Simulation summary

Q: What does DFT (r2SCAN) give for BaCa2LaPd (P4/mmm) (remark: metallic, and in good metals electrons carry most of the heat)?
A: The Pugh's ratio B/G is 1.85, the longitudinal acoustic velocity is 3.46 km s⁻¹, the transverse sound velocity is 1.94 km s⁻¹, the average sound velocity is 2.16 km s⁻¹, the Debye characteristic temperature is 189 K and the minimum lattice thermal conductivity is 0.35 W m⁻¹ K⁻¹.

Task: estimate the r2SCAN+rVV10 result for Ce2AuS4 (C2/m).
Answer: total magnetic moment per atom 0.0 μ_B/atom

Task: estimate the DFT (r2SCAN) result for Eu5SiO4Cl6 (C2/c).
Answer: 5d orbital population per Eu atom (occupied states) 0.8, normalized first moment of the occupied Eu 5d projected density of states about the VBM -6.17 eV, 4f orbital population per Eu atom (occupied states) 7.0, normalized first moment of the occupied Eu 4f projected density of states about the VBM -0.24 eV, 3p orbital population per Si atom (occupied states) 0.9 and normalized first moment of the occupied Si 3p projected density of states about the VBM -7.49 eV

Q: What does DFT (r2SCAN) give for Er5Pd2In4 (Pbam)?
A: The 5d orbital population per Er atom (occupied states) is 2.1, the Er 5d-band center vs. EF (occupied states) is -2.30 eV, the 4d orbital population per Pd atom (occupied states) is 9.2, the Pd 4d-band center vs. EF (occupied states) is -3.76 eV, the 5s orbital population per In atom (occupied states) is 1.1 and the In 5s-band center vs. EF (occupied states) is -5.88 eV.

Q: What does r2SCAN shifted to the HSE06 gap give for Na5Bi(P2O7)2 (P-1)?
A: The refractive index at 589 nm for light polarized at 19° to b is 1.65, the 589 nm refractive index along an indicatrix axis inclined at 39° to a is 1.67 and the index of refraction at 589 nm almost perpendicular to the ab-plane is 1.68.

Task: estimate the r2SCAN+rVV10 result for Na2Tl2P2Se6 (C2/m).
Answer: calculated band-gap energy 1.5 eV

Q: What does r2SCAN+rVV10 give for C15H17F2NO (P-1)?
A: The minimum carbon–hydrogen bond distance d_min is 1.08 Å, the minimum carbon–fluorine bond distance d_min is 1.36 Å, the nearest-neighbour C–C distance is 1.39 Å, the minimum carbon–nitrogen bond distance d_min is 1.45 Å and the minimum carbon–oxygen bond distance d_min is 1.45 Å.

Q: What does DFT (r2SCAN) give for Ni3Zn2Ga2 (R-3m)?
A: The shear modulus is 66.7 GPa, the elastic modulus is 173 GPa, the Poisson's ratio is 0.30, the density ρ is 8.26 g/cm3, the bulk modulus is 142 GPa and the elastic anisotropy (universal index) is 0.13.

Q: What does DFT (r2SCAN) give for PaCuGeO (P4/nmm)?
A: The absorption cross section per unit volume of a small sphere in water from 400 to 700 nm is 24 μm²/μm³ and the absorption cross section per unit volume of a small sphere in water from 700 to 1350 nm is 3.8 μm²/μm³.

Q: What does DFT (r2SCAN) give for PdTa3S6 (P63/mcm)?
A: The 4d orbital population per Pd atom (occupied states) is 9.0, the Pd 4d-band center vs. EF (occupied states) is -3.08 eV, the 5d orbital population per Ta atom (occupied states) is 3.9, the 3p orbital population per S atom (occupied states) is 4.4 and the S 3p-band center vs. EF (occupied states) is -4.22 eV.

Task: estimate the r2SCAN shifted to the HSE06 gap result for RbCO2F (P21/m).
Answer: lowest photon energy with direct absorption coefficient α_dir ≥ 1 μm⁻¹ 8.16 eV, calculated absorption threshold measured from the band-gap energy 1.16 eV, lowest photon energy with direct absorption coefficient α_dir ≥ 10 μm⁻¹ 8.80 eV, α_dir(589 nm) 0.00 per μm and ideal solar cell efficiency η (thickness L = 0.5 μm, direct absorption) 0.0 %

Task: estimate the r2SCAN+rVV10 result for WO2F2 (Pmc21).
Answer: average volume of tungsten atoms by Bader partitioning 8.9 Å^3, average volume of oxygen atoms by Bader partitioning 15.3 Å^3 and average volume of fluorine atoms by Bader partitioning 16.1 Å^3

Q: What does DFT (r2SCAN) give for MgGeWO6 (P-31c)?
A: The ∂Eg/∂p is -1.3 meV/GPa, the calculated bandgap volume deformation potential αV is 0.17 eV, the calculated direct-gap volume deformation potential aV is 1.05 eV and the bulk modulus is 130 GPa.

Task: estimate the r2SCAN+rVV10 result for Ba8AgBi5 (I-4).
Answer: Pugh's ratio B/G 1.66, longitudinal acoustic velocity 2.72 km s⁻¹, transverse sound velocity 1.57 km s⁻¹, average sound velocity 1.75 km s⁻¹, Debye characteristic temperature 149 K and minimum lattice thermal conductivity 0.27 W m⁻¹ K⁻¹

Task: estimate the r2SCAN shifted to the HSE06 gap result for Ba4PdTi2O10 (Cmce).
Answer: long-wavelength refractive index 2.14, ε_inf 4.57, n(589 nm) 2.21, Δn(λ → ∞) 0.093, birefringence at 589 nm 0.107 and Abbe's number 21

Task: estimate the r2SCAN+U result for K2NpI4Cl2 (C2/m).
Answer: normalized first moment of the occupied I 5p projected density of states about the VBM -1.18 eV, 3p orbital population per Cl atom (occupied states) 5.4 and normalized first moment of the occupied Cl 3p projected density of states about the VBM -2.46 eV